Computed values

| crystal | symmetry | system | method | remark | formation energy E_f [eV] |
|---|---|---|---|---|---|
| Ba2SeH2 | No. 164 | neutral point defect V_H, 30-atom supercell, elemental reference states | DFT-r2SCAN | - | 1.1 |
| Sc2TeSe | No. 187 | neutral point defect Se_Te, 48-atom supercell, elemental reference states | MS-PBEl | doubtful: it includes the strain energy of another functional's geometry | -0.8 |
| AlGaZnSc | No. 47 | neutral point defect C_i, 32-atom supercell, elemental reference states | DFT-PBEsol | - | 1.0 |
| TiZr3N4 | No. 2 | neutral point defect V_Ti, 32-atom supercell, elemental reference states | r2SCAN+D3(BJ)-ATM | - | 2.6 |
| MoW3Se3Te5 | No. 8 | neutral point defect V_Se (site 2 of 3), 24-atom supercell, elemental reference states | optB88-vdW | doubtful: it includes the strain energy of another functional's geometry | 3.0 |
| AlW6Ta | No. 123 | neutral point defect V_Ta, 32-atom supercell, elemental reference states | r2SCAN+SOC | - | 4.1 |
| Co5CrAs | No. 123 | neutral point defect Co_Cr, 28-atom supercell, elemental reference states | DFT-PBEsol | doubtful | 0.9 |
| Al8IrHf2 | No. 123 | neutral point defect Al_Hf, 33-atom supercell, elemental reference states | DFT-PBEsol | - | 1.9 |
| PdCuAl2 | P4/mmm | neutral Cu vacancy, 32-atom cell, from the pure elements | TM | - | 0.7 |
| Cr5Ir | P4/mmm | neutral Cr vacancy (14-fold site), 24-atom cell, Cr-rich | SCAN+rVV10 | doubtful: it includes the strain energy of another functional's geometry | 2.4 |
| YRhPt | Imma | neutral Rh vacancy, 36-atom cell, from the pure elements | r2SCAN+SOC | doubtful: it includes the strain energy of another functional's geometry | 2.1 |
| Zr3PtNi2Zn3 | P31m | neutral Ni-on-Zr antisite, 27-atom cell, from the pure elements | DFT-HSE06 | doubtful: it includes the strain energy of another functional's geometry | 2.3 |
| AgZr5 | No. 123 | neutral point defect H_i, supercell of 24 atoms, under silver-rich conditions | DFT-HSE06 | doubtful: it includes the strain energy of another functional's geometry | -0.9 |
| Nb2Fe | I4/mmm | neutral Fe-on-Nb antisite, 27-atom cell, Nb-rich | DFT-HSE06 | doubtful: it includes the strain energy of another functional's geometry | -0.4 |
| Mo4NbTaP6 | No. 187 | neutral point defect V_Mo (site 1 of 2), 48-atom supercell, elemental reference states | DFT-PBEsol | doubtful | 2.9 |
| Nb2ScBa3O9 | No. 164 | neutral point defect V_Ba (site 2 of 2), 45-atom supercell, elemental reference states | PET-OMat-S (machine-learned potential) | - | 2.7 |
| Ru3Mn8Nb | No. 156 | neutral point defect Mn_Ru (next to 12 Mn, 1 Nb and 3 Ru), 36-atom supercell, elemental reference states | PET-OMat-S (machine-learned potential) | - | 0.2 |
| In4Ga3As6Sb | R3m | neutral Ga vacancy (next to 3 As and 1 Sb), 42-atom cell, from the pure elements | DFT-PBEsol | - | 2.7 |
| Au2Sr4N | No. 139 | neutral point defect V_N, 35-atom supercell, elemental reference states | DFT-HSE06 | doubtful: it includes the strain energy of another functional's geometry | 1.0 |
| AuYLaSi3 | No. 69 | neutral point defect Si_Au, 24-atom supercell, elemental reference states | DFT-HSE06 | doubtful: it includes the strain energy of another functional's geometry | 1.5 |
| TaW6Mo | Cmmm | neutral W vacancy (site 2 of 3), 32-atom cell, from the pure elements | DFT-HSE06 | doubtful: it includes the strain energy of another functional's geometry | 4.2 |
| WTa4C2N3 | No. 8 | neutral point defect V_Ta (next to 4 C and 2 N), 30-atom supercell, elemental reference states | DFT-HSE06 | doubtful: it includes the strain energy of another functional's geometry | 6.0 |
| Pb2Cd2SnSe5 | C2/m | neutral Cd vacancy, 30-atom cell, from the pure elements | DFT-HSE06 | doubtful: it includes the strain energy of another functional's geometry | 1.2 |
| Bi8Ag3Ca4 | No. 115 | neutral point defect V_Ca (11-fold site), 30-atom supercell, elemental reference states | DFT-PBEsol | - | 2.4 |